Simulation summary

| Crystal | Case | Functional | Remark | Result |
|---|---|---|---|---|
| one Cl atom on freestanding graphene with a 21.8° 5-7 tilt boundary | where it lands | r²SCAN+rVV10 | - | harmonic wavenumber of the guest with the sheet held still (highest mode) 199 cm-1; harmonic wavenumber of the guest with the sheet held still (2nd highest mode) 130 cm-1; harmonic wavenumber of the guest with the sheet held still (3rd highest mode) 100 cm-1 |
| one F atom interacting with a free-standing 1H-WSe2 monolayer containing one V_Se on its top face | at the transition state for passing through | r²SCAN+rVV10 | bonds of the sheet break open; within the noise | harmonic wavenumber of the guest with the sheet held still (3rd highest mode) 77 cm-1 |
| isolated O atom on unsupported graphene containing an SW(55-77) defect | where it lands | r²SCAN+rVV10 | - | harmonic wavenumber of the guest with the sheet held still (highest mode) 828 cm-1; harmonic wavenumber of the guest with the sheet held still (2nd highest mode) 731 cm-1; harmonic wavenumber of the guest with the sheet held still (3rd highest mode) 418 cm-1 |
| single H2 on free-standing 1L 1H-MoS2 (one molecule) with one Mo and all six of its S neighbours missing | at the transition state for passing through | r²SCAN+rVV10 | the gas bonds to the opening on its way, and may stay there; the molecule splits and forms again on the way; the molecule can also react with the sheet; within the noise | harmonic wavenumber of the guest with the sheet held still (5th highest mode) 87 cm-1 |
| one Se atom on a free-standing trigonal-prismatic (1H) MoS2 monolayer with one missing S in each face at the closest possible spacing | at the transition state for passing through | r²SCAN+rVV10 | bonds of the sheet break open | harmonic wavenumber of the guest with the sheet held still (highest mode) 314 cm-1; harmonic wavenumber of the guest with the sheet held still (2nd highest mode) 313 cm-1; harmonic wavenumber of the guest with the sheet held still (3rd highest mode, negative if imaginary) -128 cm-1 |
| one Si atom on a free-standing trigonal-prismatic (1H) MoS2 monolayer with one missing S in each face at the closest possible spacing | where it lands | r²SCAN+rVV10 | - | harmonic wavenumber of the guest with the sheet held still (highest mode) 395 cm-1; harmonic wavenumber of the guest with the sheet held still (2nd highest mode) 394 cm-1; harmonic wavenumber of the guest with the sheet held still (3rd highest mode) 350 cm-1 |